Calculated properties

Crystal  Symmetry  expt.  Theory  Remark  Total magnetic moment per atom [μ_B/atom]
Nb4MoSe2S2  C2/m  -  DFT (r2SCAN)  -  0.00
Mg$_{3}$ZnSe$_{4}$  Pmn2$_{1}$, #31  -  hybrid DFT (HSE06)  -  0.00
Au4GeO4  P42/n  -  DFT (r2SCAN)  -  0.00
Ru$_{3}$Rh  P6$_{3}$/mmc, #194  -  DFT (r2SCAN)  -  0.00
InAs$_{4}$Te$_{7}$  P$\bar{3}$m1, #164  -  r2SCAN+rVV10  -  0.00
CaRh  Cmcm, #63  -  DFT (r2SCAN)  the magnetic order is undecided  0.12
hexagonal FeInO$_{3}$  -  -  DFT (r2SCAN)  -  0.00
Sc5Tl4  P63/mcm  -  DFT (r2SCAN)  the magnetic order is undecided  0.10
La$_{4}$Ru$_{3}$  I$\bar{4}$3d, #220  -  DFT (r2SCAN)  -  0.00
CaPdZn  Pnma, #62  -  DFT (r2SCAN)  -  0.00
HgGa$_{4}$Sb$_{4}$Te  Cm, #8  -  DFT (r2SCAN)  -  0.00
CsICl$_{2}$  R$\bar{3}$m, #166  -  optB86b-vdW  -  0.00
MoOF$_{3}$  P2$_{1}$/c, #14  -  HSEsol  the magnetic order is undecided  0.20
Zn$_{2}$GeTe$_{4}$  I$\bar{4}$2m, #121  -  hybrid DFT (HSE06)  -  0.00
Lu$_{2}$TeO$_{6}$  P4$_{2}$/mnm, #136  -  hybrid DFT (HSE06)  -  0.00
Ba2Al2Br  P63/mmc  -  r2SCAN+rVV10  -  0.00
ZnAl$_{5}$  P4/mmm, #123  -  vdW-DF3-opt2  -  0.00
CoNi  R$\bar{3}$m, #166  Co0.5Ni0.5 (alloy, Fm-3m): saturation moment per atom 1.14 μB  DFT (r2SCAN)  -  1.27
Ba$_{2}$BiInSe$_{5}$  Cmc2$_{1}$, #36  -  r2SCAN+rVV10  -  0.00
Ca$_{2}$PbO$_{4}$  Pbam, #55  -  DFT (r2SCAN)  -  0.00
CaTiTeO$_{6}$  P312, #149  -  DFT (r2SCAN)  -  0.00
Mn$_{3}$Cu$_{13}$  Im$\bar{3}$m, #229  -  DFT (r2SCAN)  -  0.00
YBiO$_{3}$  R3c, #161  -  DFT (r2SCAN)  -  0.00
La$_{5}$In$_{2}$Te$_{2}$  Cmce, #64  -  r2SCAN+rVV10  the magnetic order is undecided  0.31